Calculations on Ni₃PdGeSi₃ (#6) with PET-OMat-S (machine-learned potential) yield a GH of 56.48 GPa, a polycrystalline Young's modulus (Hill) of 150.4 GPa, a VRH Poisson's ratio of 0.332, a longitudinal wave velocity of the polycrystalline aggregate of 5.707 km s⁻¹, a polycrystalline shear wave velocity of 2.865 km s⁻¹ and a Debye temperature derived from elastic moduli of 404.2 K.

Calculations on Sn₂NiCuAg₄ (#6) with PET-OMat-S (machine-learned potential) yield a GH of 20.40 GPa and a polycrystalline Young's modulus (Hill) of 56.50 GPa.

Calculations on LiNaTe (#129) with PET-OMAD-S (machine-learned potential) yield a GH of 14.52 GPa, a polycrystalline Young's modulus (Hill) of 36.15 GPa, an elastic stiffness constant C11 of 48.36 GPa, an elastic stiffness constant C12 of 7.78 GPa, an elastic stiffness constant C13 of 15.06 GPa and an elastic stiffness constant C33 of 40.49 GPa.

Calculations on SnSiO₄ (#65) with rigid-ion Morse (force field) yield a GH of 118.3 GPa and a polycrystalline Young's modulus (Hill) of 308.1 GPa.

Calculations on Al₂CoRu (#123) with PET-OMat-S (machine-learned potential) yield a GH of 102.1 GPa, a polycrystalline Young's modulus (Hill) of 257.6 GPa, an elastic stiffness constant C11 of 275.9 GPa, an elastic stiffness constant C12 of 118.3 GPa, an elastic stiffness constant C13 of 133.9 GPa and an elastic stiffness constant C33 of 303.9 GPa.

Calculations on BiSnCuAu (#156) with SevenNet-l3i5 (machine-learned potential) yield a GH of 16.01 GPa, a polycrystalline Young's modulus (Hill) of 44.87 GPa, an elastic stiffness constant C11 of 92.46 GPa, an elastic stiffness constant C12 of 66.58 GPa, an elastic stiffness constant C13 of 65.81 GPa and an elastic stiffness constant C33 of 101.2 GPa.

With MACE-MPA-0 (machine-learned potential), we obtain for MnPt₂Ni₉ (#123) a GH of 92.57 GPa, a polycrystalline Young's modulus (Hill) of 240.9 GPa, an elastic stiffness constant C11 of 283.9 GPa, an elastic stiffness constant C12 of 163.8 GPa, an elastic stiffness constant C13 of 162.0 GPa and an elastic stiffness constant C33 of 274.3 GPa.

With PET-MAD-S 1.6+D3(BJ) (machine-learned potential), we obtain for CdZn3S4 (P3m1) a GH of 25.94 GPa, a polycrystalline Young's modulus (Hill) of 69.52 GPa, an elastic stiffness constant C11 of 107.2 GPa, an elastic stiffness constant C12 of 55.28 GPa, an elastic stiffness constant C13 of 47.66 GPa and an elastic stiffness constant C33 of 139.6 GPa.

With rVV10, we obtain for BP (#194) a GH of 46.53 GPa, a polycrystalline Young's modulus (Hill) of 114.2 GPa, an elastic stiffness constant C11 of 393.5 GPa, an elastic stiffness constant C12 of 103.2 GPa, an elastic stiffness constant C13 of -0.68 GPa and an elastic stiffness constant C33 of 29.45 GPa. Experimentally, BP (F-43m) has a shear modulus of 136 GPa and a Young's modulus of 324 GPa.

Calculations on V₄FeCuO₁₂ (#2) with LDA yield a GH of 27.12 GPa, a polycrystalline Young's modulus (Hill) of 66.41 GPa, a maximum site-projected spin moment of 3.386 μ_B, a VRH Poisson's ratio of 0.224, a longitudinal wave velocity of the polycrystalline aggregate of 4.374 km s⁻¹ and a polycrystalline shear wave velocity of 2.608 km s⁻¹.

With SevenNet-l3i5 (machine-learned potential), we obtain for IrNiGe (#129) a GH of 35.65 GPa, a polycrystalline Young's modulus (Hill) of 102.2 GPa, an elastic stiffness constant C11 of 300.6 GPa, an elastic stiffness constant C12 of 244.5 GPa, an elastic stiffness constant C13 of 201.2 GPa and an elastic stiffness constant C33 of 403.6 GPa.

With MACE-MPA-0 (machine-learned potential), we obtain for MnOsCoNi5 (Pmm2) a GH of 103.3 GPa, a polycrystalline Young's modulus (Hill) of 265.6 GPa, a VRH Poisson's ratio of 0.285, a longitudinal wave velocity of the polycrystalline aggregate of 5.699 km s⁻¹, a polycrystalline shear wave velocity of 3.124 km s⁻¹ and a Debye temperature derived from elastic moduli of 456.6 K.